Simulation summary

LaAuS2(0 1 0) surface in C2/m, slab thickness = 9.2 Å by GGA-PBEsol => specific surface energy 0.5 J/m²
InSn3Se4(1 1 0) surface in P4/mmm, slab thickness = 14.8 Å by r²SCAN => specific surface energy 0.2 J/m²
NbRuGe(11-20) surface in P-6m2, slab thickness = 8.5 Å by r²SCAN => specific surface energy 2.4 J/m²
Ti2Pd2GaBi(1 1 0) surface in I-42d, slab thickness = 6.5 Å by optB88-vdW (remark: doubtful: it includes the strain energy of another functional's geometry) => specific surface energy 1.5 J/m²